First-principles data

wurtzite InSb (space group P63mc) was studied in r²SCAN, where its lowest optical phonon at the zone centre (negative if imaginary) equals 32.10 cm⁻¹.
Within WC, cubic Cs2PdH6 (space group Fm-3m, #225) (in the Rb2PdH6 lattice) is found to have a bulk modulus of 24 GPa.
Within TPSS, monoclinic AgAlSe2O8 (space group C2/m, #12) (P = 6 GPa) (remark: doubtful) is found to have a hole mass (harmonic mean over directions) of 2.153 m_e.
Within GGA-PBEsol, B20 chromium monosilicide (-4.5% [110] uniaxial strain) is found to have a density of states within about 0.2 eV of the Fermi level of 1.047 states/eV per atom, an energy relative to the unstrained cell of 27.68 meV/atom and a uniaxial stress, positive in tension of -16.51 GPa.
HfPdAg (space group I4mm) (+1% uniaxial strain along [110], other dimensions held) was studied in r²SCAN, where its density of states within about 0.2 eV of the Fermi level equals 0.342 states/eV per atom, its mean Fermi velocity equals 5.684 10⁵ m/s, its energy relative to the unstrained cell equals 1.436 meV/atom and its uniaxial stress, positive in tension equals 2.724 GPa.
monoclinic NiIr2Se4 (space group C2/m, #12) was studied in BEEF-vdW, where its energy of formation equals -0.15 eV per atom.
tetragonal SrCuSCl (space group P4/nmm, #129) was studied in HSE, where its volume equals 21.3 Å³ per atom.
Within r²SCAN, PdGe2 (space group Cmce) (on the lattice of CoGe2) is found to have a calculated band gap of 0.00 eV.